| Formula | Space group | System | Functional | Result |
|---|---|---|---|---|
| Na₂ThF₆ | No. 150 | (101̄0) surface plane, 5.2 Å thick film | HSE06 | average distance from each atom to its closest neighbor 2.252 Å; extent of the slab's atomic coordinates along the surface normal 3.600 Å; shortest interatomic contact 2.170 Å |
| Ti₄MoN₄ | No. 87 | - | vdW-DF-cx | density of states within about 0.2 eV of the Fermi energy 0.316 states/eV per atom |